DFT results

At the r2SCAN level, Ti2Rh6B in Fm-3m, cubic shows a directionally averaged linear thermal expansion coefficient αL at 100 K of 5.2 10⁻⁶/K, a directionally averaged linear thermal expansion coefficient αL at 200 K of 7.5 10⁻⁶/K, a directionally averaged linear thermal expansion coefficient αL at 300 K of 8.3 10⁻⁶/K, a directionally averaged linear thermal expansion coefficient αL at 400 K of 8.7 10⁻⁶/K, a directionally averaged linear thermal expansion coefficient αL at 500 K of 8.9 10⁻⁶/K and a directionally averaged linear thermal expansion coefficient αL at 700 K of 9.2 10⁻⁶/K.
According to HSE06, Ca3RuO6 in P21/c, monoclinic has an ion-clamped dielectric constant of 5.77, a refr. index of 2.40, a birefringence of 0.230, an optical reflectivity at photon energies below Eg of 0.170 and an electronic dipole polarizability of 18.5 Å³ per formula unit.
At the r2SCAN+U level, Na2CrH2F8 in C2/m (remark: without LO-TO splitting) shows a highest-frequency Γ mode without LO–TO splitting of 3201 1/cm.
According to HSE06 + SOC, Ir4Si5 in P21/m, monoclinic has a σ/τ (no doping, third principal direction, T = 300 K) of 82 ×10¹⁸ per Ω m s, a σ/τ (no doping, third principal direction, T = 600 K) of 82 ×10¹⁸ per Ω m s and a σ/τ (no doping, third principal direction, T = 900 K) of 81 ×10¹⁸ per Ω m s.